With r²SCAN, we obtain for GeLi₂Te₄Zn (I4̄2m, no. 121) (remark: doubtful) a directionally averaged hole effective mass (harmonic mean) of 0.363 m₀.

With GGA-PBEsol, we obtain for Pb7Se6Te (R3m) a directionally averaged hole effective mass (harmonic mean) of 0.563 m₀.

With r²SCAN, we obtain for ordered Zr₀.₅Ti₀.₅O₂ (Pmmm, no. 47) (uniaxially strained by -2.4% along [010]) a directionally averaged hole effective mass (harmonic mean) of 2.056 m₀, a strain-induced change in total energy of 9.102 meV atom⁻¹ and a uniaxial stress (+ tensile, − compressive) of -10.15 GPa.

With optB86b-vdW, we obtain for C₆H₃I₃ (P2₁2₁2₁, no. 19) (remark: doubtful) a directionally averaged hole effective mass (harmonic mean) of 1.908 m₀.

Calculations on Hg2NI (P63/mmc) (on the lattice of Hg2NBr) with r²SCAN yield a directionally averaged hole effective mass (harmonic mean) of 0.563 m₀.

Calculations on C2H6Hg (P21/c) with HSE06+D3(BJ) (remark: doubtful) yield a directionally averaged hole effective mass (harmonic mean) of 2.520 m₀.

Calculations on HfZrO4 (P-4m2) (+1.2% biaxial strain in the (001) plane) with r²SCAN (remark: doubtful) yield a directionally averaged hole effective mass (harmonic mean) of 1.451 m₀.

Calculations on Hg₂MgSe₅Zn₂ (C222₁, no. 20) with r²SCAN yield a directionally averaged hole effective mass (harmonic mean) of 0.233 m₀.

Calculations on Ca2TeF2 (P-3m1) (-1% biaxial strain in the (11-20) plane) with HSE (remark: doubtful) yield a directionally averaged hole effective mass (harmonic mean) of 0.583 m₀.

Calculations on AsBeK₄P (R3m, no. 160) with r²SCAN (remark: doubtful) yield a directionally averaged hole effective mass (harmonic mean) of 2.833 m₀.

With HSE06+D3(BJ), we obtain for Ca₂Cl₂Te (P3̄m1, no. 164) (remark: doubtful) a directionally averaged hole effective mass (harmonic mean) of 0.583 m₀.

With r²SCAN, we obtain for Br₄CsF₂TlV (I4̄m2, no. 119) (remark: doubtful) a directionally averaged hole effective mass (harmonic mean) of 1.314 m₀.

Calculations on C₃LuN₆Sc (Cm, no. 8) with vdW-DF-cx (remark: doubtful) yield a directionally averaged hole effective mass (harmonic mean) of 1.302 m₀.

Calculations on As₂CaO₄ (I4/mmm, no. 139) with TASK yield a directionally averaged hole effective mass (harmonic mean) of 0.674 m₀.

Calculations on ordered W₀.₇₅Mo₀.₂₅S₂ (Imm2, no. 44) (8 GPa) with rev-vdW-DF2 yield a directionally averaged hole effective mass (harmonic mean) of 0.528 m₀.

Calculations on MgSeTeZn (R3m, no. 160) with WC yield a directionally averaged hole effective mass (harmonic mean) of 0.282 m₀.